First-principles data

At the r²SCAN+rVV10 level, Rh2Ba6AsI3 (C2/m, No. 12) shows a mean Bader basin volume (Ba) of 29.9 Å³, a mean Bader basin volume (Rh) of 39.2 Å³, a mean Bader basin volume (As) of 44.7 Å³ and a mean Bader basin volume (I) of 52.9 Å³.

According to r²SCAN+rVV10, U3Sr2S8 (C2/m, No. 12) has a mean Bader basin volume (Sr) of 20.6 Å³, a mean Bader basin volume (U) of 19.7 Å³ and a mean Bader basin volume (S) of 34.1 Å³.

According to r²SCAN, NiAgZn2 (P4/mmm) has a mean Bader basin volume (Ni) of 12.6 Å³, a mean Bader basin volume (Ag) of 17.1 Å³ and a mean Bader basin volume (Zn) of 12.3 Å³.

At the r²SCAN level, HfIr2Si (Cmcm, No. 63) shows a mean Bader basin volume (Ir) of 19.8 Å³, a mean Bader basin volume (Hf) of 12.3 Å³ and a mean Bader basin volume (Si) of 9.4 Å³.

According to r²SCAN+U, CaTiSnP3O12 (R3c, No. 161) has a mean Bader basin volume (Ca) of 13.4 Å³, a mean Bader basin volume (Ti) of 8.1 Å³, a mean Bader basin volume (Sn) of 9.6 Å³, a mean Bader basin volume (P) of 2.8 Å³ and a mean Bader basin volume (O) of 16.4 Å³.

At the r²SCAN level, Zn5Au4Rh (P4/mmm, No. 123) shows a mean Bader basin volume (Rh) of 16.6 Å³, a mean Bader basin volume (Au) of 19.8 Å³ and a mean Bader basin volume (Zn) of 11.1 Å³.

At the r²SCAN+rVV10 level, InPbCl3 (R-3, No. 148) shows a mean Bader basin volume (Pb) of 26.3 Å³, a mean Bader basin volume (In) of 30.0 Å³ and a mean Bader basin volume (Cl) of 31.2 Å³.

At the r²SCAN level, Ag3KF4 (Pm-3n, No. 223) shows a mean Bader basin volume (K) of 18.4 Å³, a mean Bader basin volume (Ag) of 20.8 Å³ and a mean Bader basin volume (F) of 13.9 Å³.

According to r²SCAN, KHSi2O5 (Pnma, No. 62) has a mean Bader basin volume (K) of 21.1 Å³, a mean Bader basin volume (H) of 1.2 Å³, a mean Bader basin volume (Si) of 2.8 Å³ and a mean Bader basin volume (O) of 18.4 Å³.

At the r²SCAN+rVV10 level, ZrF (R-3m, No. 166) shows a mean Bader basin volume (Zr) of 18.7 Å³ and a mean Bader basin volume (F) of 13.9 Å³.

At the r²SCAN level, VBiPbO5 (P-1, No. 2) shows a mean Bader basin volume (Pb) of 21.1 Å³, a mean Bader basin volume (Bi) of 21.1 Å³, a mean Bader basin volume (V) of 7.6 Å³ and a mean Bader basin volume (O) of 15.9 Å³.

At the r²SCAN+rVV10 level, UBi2Na3Te6 (C2/m, No. 12) shows a mean Bader basin volume (Na) of 10.3 Å³, a mean Bader basin volume (Bi) of 26.3 Å³, a mean Bader basin volume (U) of 24.6 Å³ and a mean Bader basin volume (Te) of 47.2 Å³.

According to r²SCAN+rVV10, Ta2PtSe4S2 (C2/m) has a mean Bader basin volume (Pt) of 20.5 Å³, a mean Bader basin volume (Ta) of 12.4 Å³, a mean Bader basin volume (Se) of 25.2 Å³ and a mean Bader basin volume (S) of 23.9 Å³.

According to r²SCAN, Ca2H3Cl (P-3m1, No. 164) has a mean Bader basin volume (Ca) of 12.9 Å³, a mean Bader basin volume (H) of 9.8 Å³ and a mean Bader basin volume (Cl) of 28.7 Å³.

At the r²SCAN+rVV10 level, GeI2O6F2 (P2_1, No. 4) shows a mean Bader basin volume (Ge) of 5.8 Å³, a mean Bader basin volume (I) of 15.0 Å³, a mean Bader basin volume (O) of 14.1 Å³ and a mean Bader basin volume (F) of 12.7 Å³.

At the r²SCAN level, Sn2PtMg2 (P-1, No. 2) shows a mean Bader basin volume (Mg) of 7.1 Å³, a mean Bader basin volume (Pt) of 33.1 Å³ and a mean Bader basin volume (Sn) of 31.3 Å³.

At the r²SCAN+U level, SnV3O8 (Cm) shows a mean Bader basin volume (Sn) of 9.9 Å³, a mean Bader basin volume (V) of 7.3 Å³ and a mean Bader basin volume (O) of 14.0 Å³.

According to r²SCAN, TbAs (Fm-3m, No. 225) has a mean Bader basin volume (Tb) of 17.3 Å³ and a mean Bader basin volume (As) of 32.3 Å³.

According to r²SCAN, Zn2Ag3Mg (P4/mmm, No. 123) has a mean Bader basin volume (Mg) of 6.1 Å³, a mean Bader basin volume (Ag) of 21.6 Å³ and a mean Bader basin volume (Zn) of 13.5 Å³.

At the r²SCAN+rVV10 level, InTe2Se (P2_1/m, No. 11) shows a mean Bader basin volume (In) of 21.2 Å³, a mean Bader basin volume (Te) of 33.8 Å³ and a mean Bader basin volume (Se) of 30.1 Å³.

At the r²SCAN level, TiCs2P4O13 (P-1, No. 2) shows a mean Bader basin volume (Cs) of 36.6 Å³, a mean Bader basin volume (Ti) of 6.8 Å³, a mean Bader basin volume (P) of 2.9 Å³ and a mean Bader basin volume (O) of 16.8 Å³.

At the r²SCAN+U level, MnLiAs2O7 (P1, No. 1) shows a mean Bader basin volume (Li) of 3.4 Å³, a mean Bader basin volume (Mn) of 7.9 Å³, a mean Bader basin volume (As) of 7.4 Å³ and a mean Bader basin volume (O) of 14.5 Å³.

At the r²SCAN level, NiYGe3 (I4mm, No. 107) shows a mean Bader basin volume (Y) of 16.0 Å³, a mean Bader basin volume (Ni) of 14.6 Å³ and a mean Bader basin volume (Ge) of 19.4 Å³.

According to r²SCAN, Na2Sc2Sb2O (I4/mmm) has a mean Bader basin volume (Na) of 10.2 Å³, a mean Bader basin volume (Sc) of 11.1 Å³, a mean Bader basin volume (Sb) of 50.1 Å³ and a mean Bader basin volume (O) of 15.1 Å³.

According to r²SCAN+rVV10, C12H19N5O2 (P-1) has a mean Bader basin volume (C) of 7.6 Å³, a mean Bader basin volume (H) of 6.1 Å³, a mean Bader basin volume (O) of 14.6 Å³ and a mean Bader basin volume (N) of 11.6 Å³.

At the r²SCAN level, MgScY2 (P4/mmm, No. 123) shows a mean Bader basin volume (Y) of 25.2 Å³, a mean Bader basin volume (Sc) of 33.4 Å³ and a mean Bader basin volume (Mg) of 30.6 Å³.

At the r²SCAN level, NiLaBC (P4/nmm, No. 129) shows a mean Bader basin volume (La) of 19.3 Å³, a mean Bader basin volume (Ni) of 12.5 Å³, a mean Bader basin volume (B) of 7.0 Å³ and a mean Bader basin volume (C) of 16.8 Å³.

According to r²SCAN, ZnCdMg2O4 (I-42m, No. 121) has a mean Bader basin volume (Mg) of 5.1 Å³, a mean Bader basin volume (Cd) of 17.0 Å³, a mean Bader basin volume (Zn) of 10.9 Å³ and a mean Bader basin volume (O) of 16.0 Å³.

According to r²SCAN, Zn3NiSr4 (Pmm2, No. 25) has a mean Bader basin volume (Sr) of 24.5 Å³, a mean Bader basin volume (Ni) of 33.9 Å³ and a mean Bader basin volume (Zn) of 35.8 Å³.

At the r²SCAN level, IrRu5Ti6 (Immm, No. 71) shows a mean Bader basin volume (Ti) of 9.0 Å³, a mean Bader basin volume (Ru) of 19.4 Å³ and a mean Bader basin volume (Ir) of 22.0 Å³.

According to r²SCAN+rVV10, Ba2GeP2 (P2_1/c, No. 14) has a mean Bader basin volume (Ba) of 27.8 Å³, a mean Bader basin volume (Ge) of 21.8 Å³ and a mean Bader basin volume (P) of 34.8 Å³.

According to r²SCAN+U, CoCr3P4O16 (Pm, No. 6) has a mean Bader basin volume (Co) of 7.9 Å³, a mean Bader basin volume (Cr) of 7.9 Å³, a mean Bader basin volume (P) of 2.7 Å³ and a mean Bader basin volume (O) of 13.5 Å³.